Calculated properties

ordered Cs0.5K0.5S (space group Imm2, no. 44), lattice fixed to that of CsRbS2 / HSEsol / calculated E_g^dir: 2.922 eV
EuAgSeF (space group P4/nmm), +3% uniaxial strain along [110], other dimensions held / SOGGA / density of states within about 0.2 eV of the Fermi energy: 2.661 states/eV per atom / spin polarization near the Fermi level: 98.63 % / maximum atom-resolved spin moment: 6.593 μ_B / energy relative to the unstrained structure: 5.169 meV atom⁻¹ / uniaxial tensile stress (negative in compression): 3.103 GPa